| Formula | Space group | Method | Mean atomic volume [Å^3/atom] |
|---|---|---|---|
| Ge(SeO3)2 | P21/c | r2SCAN meta-GGA | 14.2 |